DFT results

We ran r2SCAN+rVV10 in VASP on Hf(NEt2)4 adsorbed on dried amorphous SiO2, with strained, exposed Si and 1.4 free OH per nm² (molecular adsorption, coverage 0.34 nm⁻²) (remark: this method missed its lab check; one small patch, and a learned potential made the glass; the surface is metastable, as it has a lower form; at best metastable, as a reacted form is lower in r2SCAN+rVV10) and found that its E_slab+ads − E_slab − E_ads,free is -1.68 eV.